First-principles data

Task: estimate the HSE06 hybrid DFT result for a Rb-on-Ba substitution (RbBa) (14-fold site) in Ba5Au2Bi (Fmmm) (1 in every 20 substituted).
Answer: computed occupied-unoccupied gap 0.000 eV

Task: estimate the PET-MAD-S 1.6 (machine-learned potential) result for a Ca-on-Y substitution (CaY) (12-fold site) in Y2Pt5Si2 (P4/mmm) (1 in every 8 substituted).
Answer: ΔE_sub 1.01 eV

Q: What does HSEsol give for a (001)-oriented surface of Zr4N5 (C2/m) (d_slab = 20.4 Å)?
A: The computed bandgap energy is 0.00 eV.

Task: estimate the B3LYP result for Zn2SnGeN4 (Pmn21).
Answer: computed width of the largest electronic gap close to EF 2.175 eV and computed occupied-unoccupied gap 2.175 eV